DFT results

| Compound | Space group | Method | Remark | Result |
|---|---|---|---|---|
| Fe3LaSr2O9 | P-3m1 | r²SCAN+U | has imaginary modes | largest imaginary phonon frequency -105 1/cm |
| Ga2CoF9 | C2/m | r²SCAN+U | has imaginary modes | largest imaginary phonon frequency -77 1/cm; highest lattice vibrational frequency 704 1/cm; highest zone-center longitudinal optical phonon frequency 704 1/cm |